DFT results

Within PW91, ZrSi₂O₆ [No. 21] (on the lattice of GeSi2O6) is found to have a computed VBM–CBM gap of 4.49 eV.
SnHg₃Se₂Te₂ [No. 6] was studied in optB86b-vdW, where its N(E) within ~0.2 eV of EF equals 0.445 states/eV per atom.